O₆Sr₂TeZn (space group C2/m) by r²SCAN → cell volume per atom 12.6 Å^3/atom